Computed values

[DD-RSH-CAM] MgZnSe2 (P-4m2), C on Mg's site, an ordered alloy: d_min(C–Se), q = +2 = 2.02 Å, C off-site displacement, q = +2 = 0.02 Å, d_min(C–Se), q = +1 = 1.93 Å, C off-site displacement, q = +1 = 0.58 Å, d_min(C–Se), q = -1 = 1.72 Å, C off-site displacement, q = -1 = 2.93 Å